DFT results

| crystal | case | theory | remark | ⁷¹Ga quadrupolar coupling constant C_Q [MHz] | quadrupolar asymmetry parameter η_Q |
|---|---|---|---|---|---|
| amorphous InGaZnO4 with a low mass density of 5.24 g cm⁻³ | Ga atom (bonded to 4 O; 3.85 Å from the defect) at interstitial H (charge -1; as a hydroxyl; nearest metals Ga at 2.3 Å, Zn at 2.6 Å, Ga at 2.7 Å, Ga at 3.0 Å and In at 3.6 Å) | r²SCAN | such values missed their lab check; a learned potential made the glass; metals trap two of the electrons, and in HSE06 such forms are almost never as stable as charge +1 | -12.6 | 0.78 |